DFT results

According to GGA-PBEsol, the band of the torsion of OH bonded to Si (mixed with the bend of MoH bonded to two N and O; the highest in wavenumber of 3 such; one mode per cell) at the reacting site after the step O-Mo(NMe2)3* → O-MoH(NMe2)2* + MeN=CH2 (earlier: Mo(NMe2)4 binds at O-H and loses NMe2 as HNMe2) on α-cristobalite SiO2(101) with 4.9 single silanols per nm² (1.6 nm² cell) (remark: not checked against measurements; the product may have lower forms; rough, from few k-points) has a per-cell infrared absorption intensity summed over x and y in the surface plane of 200 km/mol.

At the GGA-PBEsol level, the band of the antisymmetric deformation of GeH3 bonded to Ge (2 modes per cell) at the reacting site before the step GeH3* → GeH* + H2(g) (at the two atoms of one dimer (Ge-GeH3 and Ge-H)) on otherwise H-passivated Si(001)-(2×1) surface (computational cell 2.4 nm² in area) (remark: not checked against measurements) shows an infrared band strength per cell for out-of-plane polarisation of 1.0 km/mol.

At the rev-vdW-DF2 level, the band of the bend of OH bonded to two Hf (the lower in wavenumber of 2 such; one mode per cell) at the reacting site before the step O-H* + Ru(EtCp)(dmpd) → O-Ru(EtCp)* + Hdmpd (dmpd = 2,4-dimethylpentadienyl) on OH-covered monoclinic HfO2(-111) (2.3 terminal OH nm⁻², 2.3 bridging OH nm⁻²) (computational cell 1.3 nm² in area) (remark: not checked against measurements) shows an infrared band strength per cell for out-of-plane polarisation of 29 km/mol.

At the rev-vdW-DF2 level, the band of the C-C stretch of CH3 bonded to C (mixed with the bend of CH bonded to two C and two Mo; C-C stretch of C bonded to three C and Mo; one mode per cell) at the reacting site after the step Pt(MeCp)Me3 → Pt(MeCp)Me2* + Me* on clean Mo(110) (computational cell 1.1 nm² in area) (remark: not checked against measurements; other bonds also changed, which the equation doesn't show; the product may have lower forms) shows an infrared band strength per cell for out-of-plane polarisation of 0.3 km/mol.

At the r²SCAN+rVV10 level, the band of the antisymmetric N-H stretch of hydrogen-bonded NH2 bonded to Si (one mode per cell) at the reacting site after the step Ru(chd)(CO)3 → Ru(chd)(CO)2* + CO (chd = 1,3-cyclohexadiene) on β-Si3N4(0001) with 6.0 NH2 and 6.0 NH per nm² (1.5 nm² cell) (remark: not checked against measurements; the product may have lower forms) shows an infrared band strength per cell for out-of-plane polarisation of 32 km/mol.

At the r²SCAN+rVV10 level, the band of the W-O stretch of OH bonded to Ga and W (one mode per cell) at the reacting site after the step O-WF5* + H2O → O-WF4(OH)* + HF (earlier: WF6 binds at O-H and loses F as HF) on amorphous InGaZnO4 with a surface OH density of 6.9 nm⁻² (computational cell 1.2 nm² in area) (remark: not checked against measurements; one small patch, and a learned potential made the glass; the product may have lower forms) shows an infrared band strength per cell for out-of-plane polarisation of 9.5 km/mol.